Formula	Space group	Case	Functional	Transition-state platinum magnetic moment [μB]	Transition-state relaxation volume [Å3]	Minimum Pt-Si distance at the transition state [angstrom]	Minimum Pt-Nb distance at the transition state [angstrom]
hexagonal NbSi2	P6222, #180	Pt_i migration	r2SCAN meta-GGA	0	22.3	2.23	2.62